{"formula": "tetragonal GaAl4As5", "sg": "I-4, tetragonal", "case": "(100) facet, 13.5-Å-thick slab", "xc": "DFT-PBE", "remark": "doubtful: it includes the strain energy of another functional's geometry", "surface energy [J/m2]": 1.2}
{"formula": "hexagonal CsTaTe3", "sg": "P6_3/mmc, hexagonal", "case": "(10-10) facet, 13.8-Å-thick slab", "xc": "DFT-PBEsol", "surface energy [J/m2]": 0.1}